Within r²SCAN, Ta$_{4}$CoGe (space group I422) is found to have a V/N of 16.1 Å^3/atom.

Within r2SCAN+D4, Zn$_{3}$SCl$_{4}$ (space group I$\bar{4}$m2) is found to have a V/N of 23.1 Å^3/atom.

In2S3 (space group Pbcn) was studied in r2SCAN+rVV10, where its enthalpy of formation equals -0.74 eV atom⁻¹. In experiments on In2S3 (I41/amd), the formation enthalpy is -355.8 kJ/mol (298 K).

NaSbO$_{2}$ (space group C2/c) was studied in r2SCAN+rVV10, where its pressure coefficient of the mean refractive index equals 28.80 10⁻³ per GPa, its maximum stress-optic constant C equals 62.4 per TPa, its max. AOFM for longitudinal acoustic waves equals 109.24 10⁻¹⁵ s³/kg and its largest Brillouin scattering figure of merit n⁷p²/ρv equals 1753.5 10⁻⁹ m² s/kg.

Within r2SCAN+D4, AuTeBr$_{7}$ (space group Cm) is found to have an enthalpy of formation of -0.25 eV atom⁻¹.

Within r²SCAN, ScOCl (space group Pmmn) (temperature: 600, doping: 21) is found to have an electron transport effective mass at 600 K and a carrier density of 10²¹ cm⁻³ of 2.61 m₀, a Fermi surface complexity factor at an electron concentration of 10²¹ cm⁻³ and 600 K of 2.0, a peak thermoelectric power factor (PF) for electrons along the most favorable axis at 600 K with a constant relaxation time of 10 fs of 63.6 μW/(cm K²), an inertial (conductivity) effective mass at 10²¹ holes/cm³ and 600 K of 3.12 m₀, a p-type Fermi surface complexity factor N$_{v}$*K* (10²¹ cm⁻³, 600 K) of 2.5 and a peak thermoelectric power factor (PF) for holes along the most favourable axis at 600 K with a constant relaxation time of 10 fs of 67.8 μW/(cm K²).

Within isotropic Eliashberg theory in r2SCAN, SrMg$_{2}$Ga$_{2}$ (space group I4/mmm) is found to have a T$_{c}$ obtained from the isotropic Eliashberg equations with the r²SCAN functional of 0.0 K.

Within r²SCAN, ordered Hf$_{0.5}$Ti$_{0.5}$O$_{2}$ (space group Pnc2) is found to have an electronic part of the relative permittivity (ε$_{el}$) of 5.27, a frequency of the lowest-lying optic mode at the zone centre of 112 1/cm, a highest zone-centre vibrational frequency including the LO shift of 813 1/cm and a mean polar phonon frequency of 200 1/cm.

Within the Bethe-Salpeter equation (on r2SCAN's bands), SbOCl (space group Pnma) is found to have a BSE-calculated electron–hole binding energy of the lowest-lying spin-singlet exciton of 0.467 eV, a first bright exciton energy above S$_{1}$ of 8 meV, an energy difference ΔE between the first non-dark singlet state and the lowest singlet state of 0.000 meV, a first bright exciton's total oscillator strength of 2.70 per nm³, a lowest bright exciton oscillator strength for optimally polarised light of 8.1 per nm³ and an energy of the lowest singlet exciton relative to the lowest triplet of 315.4 meV.

ThZrBi (space group I4/mmm) was studied in r²SCAN, where its ρ(300 K) equals 42.6 uOhm cm.

Within PBEsol, V2Tc2RuSi (space group Cmmm) is found to have a V/N of 13.0 Å^3/atom.

LiMgAgZn (space group F$\bar{4}$3m) was studied in phonons alone in r2SCAN, at 300 K, where its mean free path of conduction electrons at 300 K with the r2SCAN meta-GGA equals 16.1 nm.